DFT results

formula & system & method & remark & transition level above valence band of Si0.75Ge0.25 (0/-1) [eV] & transition level below conduction band of Si0.75Ge0.25 (0/-1) [eV] & transition level above valence band of amorphous SiO2 (0/-1) [eV] & transition level below conduction band of amorphous SiO2 (0/-1) [eV] & transition level above valence band of amorphous HfO2 (0/-1) [eV] & transition level below conduction band of amorphous HfO2 (0/-1) [eV] \\
\hline
interstitial hydrogen near the interface of a HfO$_{2}$/SiO$_{2}$ stack on Si$_{0.75}$Ge$_{0.25}$(001) strained to the Si lattice & 0.0 Å into the Si0.75Ge0.25 from interface 1, the upper (001) face of Si0.75Ge0.25 against SiO2, bonded to 1 Ge + 1 Si at charge +1, bonded to 1 Si at charge -1 & HSE & one site in one model; this method missed its lab check & 0.70 & 0.21 & 4.92 & 2.55 & 4.16 & 1.40 \\